Computed values

[r2SCAN] CaIn2Ga in I4/mmm: interband contribution to ε2 at 3 eV = 8.2, interband contribution to ε2 at 5 eV = 3.6